crystal, symmetry, method, formation energy [eV/atom]
HfZr3V4Ge4, I4mm, SOGGA, -0.76
Al3ZnRu2, Cmmm, vdW-DF3-opt1, -0.50
Cd5MgS3Se3, P3m1, HSE06, -0.89
Ba3Cu2O5, Immm, HSE06, -1.78